First-principles data

At the r2SCAN+U level, GeO<sub>6</sub>V<sub>2</sub> (P-1, triclinic) shows a bulk modulus of 153 GPa.
At the r2SCAN+rVV10 level, Bi<sub>2</sub>RhY<sub>6</sub> (P-62m, hexagonal) shows a bulk modulus of 65 GPa.
According to r2SCAN, CoSc<sub>2</sub>Si<sub>3</sub> (Cm, monoclinic) has a bulk modulus of 120 GPa.
At the r2SCAN level, molybdenum nickel platinum nitride (Mo3NiPtN) (#198) shows a bulk modulus of 305 GPa.